Simulation summary

Calculations on the reaction RhCp(CO)2* → Rh(CO)2* + (Cp)* on Rh(211) precovered with 7.9 NH per nm² (1.78 nm² cell) with RPBE//rev-vdW-DF2 (remark: the clean surface's value is doubtful) yield an energy of the transition state less that on the clean surface, both relative to the gas of 2.79 eV. Calculations on the reaction Ru(cymene)(tmm)* → Ru(CH2C(CH)CH2)(cymene)* + H* on Ru(0001) precovered with 7.5 NH per nm² (1.59 nm² cell, cymene: p-cymene, tmm: trimethylenemethane) with optB88-vdW//rev-vdW-DF2 (remark: the same calculation in rev-vdW-DF2 missed its lab check on clean surfaces' barriers; the layer has a lower arrangement that the search missed; the clean surface's value is doubtful; it binds differently on the clean surface) yield an energy of the transition state less that on the clean surface, both relative to the gas of 0.99 eV.